Task: estimate the PBE0-D3(BJ) result for the gas-phase reaction Co(iPr-amd)2 → Co(iPr-amd) + iPr-amd (iPr-amd: N,N'-diisopropylacetamidinato) (remark: not checked against measurements).
Answer: enthalpy of bond dissociation at 298 K 408.5 kJ mol⁻¹ and ΔrS(298 K, 1 bar) 202 J/(mol K)

Q: What does r2SCAN-D4//PBE0-D3(BJ) give for the gas-phase reaction SePh2 → SePh + Ph (remark: not checked against measurements)?
A: The enthalpy of bond dissociation at 298 K is 283.2 kJ mol⁻¹.

Task: estimate the ωB97M(2)//PBE0-D3(BJ) result for the gas-phase reaction HfCl4(AsH3) → HfCl4 + AsH3 (remark: not checked against measurements).
Answer: enthalpy of bond dissociation at 298 K 31.5 kJ mol⁻¹

Task: estimate the CCSD(T)//PBE0-D3(BJ) result for the gas-phase reaction PH2(SH) → PH2 + SH (remark: not checked against measurements).
Answer: enthalpy of bond dissociation at 298 K 269.8 kJ mol⁻¹

Task: estimate the CCSD(T)//PBE0-D3(BJ) result for the gas-phase reaction Si(NMe2)3(OSiH3) → Si(NMe2)3 + OSiH3 (remark: not checked against measurements).
Answer: enthalpy of bond dissociation at 298 K 590.8 kJ mol⁻¹

Q: What does ωB97M(2)//PBE0-D3(BJ) give for the gas-phase reaction SiH2I2 → SiH2I + I?
A: The enthalpy of bond dissociation at 298 K is 302.0 kJ mol⁻¹.

Q: What does CCSD(T)//PBE0-D3(BJ) give for the gas-phase reaction Si(OH)3 → Si(OH)2 + OH (remark: not checked against measurements)?
A: The enthalpy of bond dissociation at 298 K is 328.1 kJ mol⁻¹.

Q: What does ωB97M-V//PBE0-D3(BJ) give for the gas-phase reaction InCl2(hfac) → InCl2 + hfac (hfac: hexafluoroacetylacetonato) (remark: not checked against measurements)?
A: The enthalpy of bond dissociation at 298 K is 367.3 kJ mol⁻¹, the ΔrG (298 K, 1 bar) is 304 kJ mol⁻¹, the ΔrG (500 K, 1 bar) is 258 kJ mol⁻¹ and the ΔrG (700 K, 1 bar) is 213 kJ mol⁻¹.

Task: estimate the CCSD(T)//PBE0-D3(BJ) result for the gas-phase reaction Ta(NEt)(NH2)3 → Ta(NEt)(NH2)2 + NH2 (remark: not checked against measurements).
Answer: enthalpy of bond dissociation at 298 K 422.9 kJ mol⁻¹

Task: estimate the PBE0-D3(BJ) result for the gas-phase reaction VMe4 → VMe3 + Me.
Answer: enthalpy of bond dissociation at 298 K 212.8 kJ mol⁻¹ and ΔrS(298 K, 1 bar) 162 J/(mol K)

Q: What does ωB97M-V//PBE0-D3(BJ) give for the gas-phase reaction Mo(CO)5(PMe3) → Mo(CO)5 + PMe3 (remark: this method missed its lab check)?
A: The enthalpy of bond dissociation at 298 K is 188.3 kJ mol⁻¹, the ΔrG (298 K, 1 bar) is 143 kJ mol⁻¹, the ΔrG (500 K, 1 bar) is 109 kJ mol⁻¹ and the ΔrG (700 K, 1 bar) is 76 kJ mol⁻¹.

Q: What does ωB97M-V//PBE0-D3(BJ) give for the gas-phase reaction NbF5(AsH3) → NbF5 + AsH3 (remark: not checked against measurements)?
A: The enthalpy of bond dissociation at 298 K is 35.0 kJ mol⁻¹, the ΔrG (298 K, 1 bar) is -8 kJ mol⁻¹, the ΔrG (500 K, 1 bar) is -39 kJ mol⁻¹ and the ΔrG (700 K, 1 bar) is -69 kJ mol⁻¹.

Task: estimate the CCSD(T)//PBE0-D3(BJ) result for the gas-phase reaction Ti(CH2Ph)Cl3 → TiCl3 + CH2Ph.
Answer: enthalpy of bond dissociation at 298 K 192.0 kJ mol⁻¹

Task: estimate the ωB97M-V//PBE0-D3(BJ) result for the gas-phase reaction AlEt3(PH3) → AlEt3 + PH3 (remark: this method missed its lab check).
Answer: enthalpy of bond dissociation at 298 K 43.2 kJ mol⁻¹, ΔrG (298 K, 1 bar) 2 kJ mol⁻¹, ΔrG (500 K, 1 bar) -27 kJ mol⁻¹ and ΔrG (700 K, 1 bar) -55 kJ mol⁻¹

Q: What does ωB97M-V//PBE0-D3(BJ) give for the gas-phase reaction SiMe2(OMe)2 → SiMe2(OMe) + OMe (remark: not checked against measurements)?
A: The enthalpy of bond dissociation at 298 K is 506.5 kJ mol⁻¹, the ΔrG (298 K, 1 bar) is 452 kJ mol⁻¹, the ΔrG (500 K, 1 bar) is 414 kJ mol⁻¹ and the ΔrG (700 K, 1 bar) is 376 kJ mol⁻¹.

Q: What does ωB97M-V//PBE0-D3(BJ) give for the gas-phase reaction ZnCl(NCO) → ZnCl + NCO (remark: not checked against measurements)?
A: The enthalpy of bond dissociation at 298 K is 416.0 kJ mol⁻¹, the ΔrG (298 K, 1 bar) is 372 kJ mol⁻¹, the ΔrG (500 K, 1 bar) is 340 kJ mol⁻¹ and the ΔrG (700 K, 1 bar) is 309 kJ mol⁻¹.

Q: What does r2SCAN-D4//PBE0-D3(BJ) give for the gas-phase reaction InMe2(iPr-amd) → InMe2 + iPr-amd (iPr-amd: N,N'-diisopropylacetamidinato) (remark: not checked against measurements)?
A: The enthalpy of bond dissociation at 298 K is 339.6 kJ mol⁻¹.

Q: What does r2SCAN-D4//PBE0-D3(BJ) give for the gas-phase reaction AlMe(OMe)2 → Al(OMe)2 + Me (remark: not checked against measurements)?
A: The enthalpy of bond dissociation at 298 K is 326.4 kJ mol⁻¹.

Task: estimate the CCSD(T)//PBE0-D3(BJ) result for the gas-phase reaction TeI2 → TeI + I (remark: spin-orbit coupling is treated only roughly).
Answer: enthalpy of bond dissociation at 298 K 145.5 kJ mol⁻¹

Q: What does ωB97M-V//PBE0-D3(BJ) give for the gas-phase reaction Nb(nPr)F4 → NbF4 + nPr (remark: not checked against measurements)?
A: The enthalpy of bond dissociation at 298 K is 215.0 kJ mol⁻¹, the ΔrG (298 K, 1 bar) is 158 kJ mol⁻¹, the ΔrG (500 K, 1 bar) is 118 kJ mol⁻¹ and the ΔrG (700 K, 1 bar) is 77 kJ mol⁻¹.

Task: estimate the ωB97M-V//PBE0-D3(BJ) result for the gas-phase reaction Se(hmds)2 → Se(hmds) + hmds (hmds: bis(trimethylsilyl)amido) (remark: not checked against measurements).
Answer: enthalpy of bond dissociation at 298 K 236.2 kJ mol⁻¹, ΔrG (298 K, 1 bar) 162 kJ mol⁻¹, ΔrG (500 K, 1 bar) 110 kJ mol⁻¹ and ΔrG (700 K, 1 bar) 59 kJ mol⁻¹

Task: estimate the ωB97M(2)//PBE0-D3(BJ) result for the gas-phase reaction Co(OAc)2 → Co(OAc) + OAc (remark: not checked against measurements).
Answer: enthalpy of bond dissociation at 298 K 467.1 kJ mol⁻¹

Q: What does ωB97M(2)//PBE0-D3(BJ) give for the gas-phase reaction BiPhCl2 → BiCl2 + Ph (remark: not checked against measurements)?
A: The enthalpy of bond dissociation at 298 K is 254.9 kJ mol⁻¹.

Task: estimate the ωB97M-V//PBE0-D3(BJ) result for the gas-phase reaction GeH3(NHMe) → GeH3 + NHMe (remark: not checked against measurements).
Answer: enthalpy of bond dissociation at 298 K 316.2 kJ mol⁻¹, ΔrG (298 K, 1 bar) 269 kJ mol⁻¹, ΔrG (500 K, 1 bar) 236 kJ mol⁻¹ and ΔrG (700 K, 1 bar) 204 kJ mol⁻¹